| crystal | case | theory | remark | log10 of the surface reaction rate constant in s⁻¹, starting from the adsorbed state, at 800 °C | log10 of the surface reaction rate constant in s⁻¹, starting from the adsorbed state, at 1000 °C |
|---|---|---|---|---|---|
| Si(001)-(2×1)-H surface | reaction Si2H6(g) + H* → SiH3* + SiH4(g) (exchange with a surface group; the molecule's Si atom gives one of its own H atoms to the leaving group, and takes the surface's) at a surface Si atom, 2.36 nm² cell | transition-state theory on ωB97M-V//r2SCAN+rVV10 with a CCSD(T) cluster correction | not checked against measurements | 3.3 | 4.8 |